{"formula": "Pd-doped Σ5 (001) twist grain boundary in bcc Mo", "case": "one impurity atom per 0.99 nm²", "xc": "r²SCAN", "remark": "not checked against measurements", "solute energy at the fracture surface, left in place after cleavage, relative to substitutional solution in bulk Mo (negative = segregates) [eV]": -2.10}